DFT results

* Ga3Mo4Te11 (space group P321): HSE06 computed Eg 1.4 eV
* CoNb11As4Te12 (space group Pm), (0 0 1) slab, slab: large: BEEF-vdW, on RPBE's structures BEEF-vdW nitrogen adsorption energy E_ads -0.26 eV
* TiTaReAu (space group P4/nmm): r2SCAN average volume per atom 16 Å³/atom
* CsNi2SiO3(AsO4) (space group R-3): r2SCAN+U+rVV10 ΔHf -1.9 eV per atom
* HfOs (space group Pm-3m), (211) surface: r2SCAN surface energy σ 3.1 J/m^2
* Ac2CuO4 (space group Pbcm): r2SCAN computed Eg 0.6 eV
* HgNb2Mo6P4Se8 (space group P-6m2), no spin: r2SCAN+rVV10 computed smallest direct gap 0.28 eV
* Hf3Tl2C2 (space group P-3m1): r2SCAN magnetization M 0.0 μ_B/atom